Computed values

diamond-cubic Ge (Fd-3m); LAK; bulk modulus 63 GPa [experimental value: bulk modulus 75 GPa (diamond, 300 K)]